- bare Cu(111), (cyclopentadienyl)tris(dimethylamido)hafnium adsorbed on a full inhibitor layer of butyl(dimethylamino)dimethylsilane (bound by SiMe2(nBu)(NMe2) → SiC8H20N* + ½ H2; 1.3 per nm²), less one molecule per cell,, 1.48 nm² cell: transition-state theory on rev-vdW-DF2//r2SCAN+rVV10 (remark: not checked against measurements; with estimated vibrations) activation energy of non-dissociative desorption at 250 °C (Arrhenius) 0.95 eV, log10 of the molecular desorption rate constant in s⁻¹ at 150 °C 7.7, log10 of the molecular desorption rate constant in s⁻¹ at 250 °C 9.9, log10 of the molecular desorption rate constant in s⁻¹ at 350 °C 11.4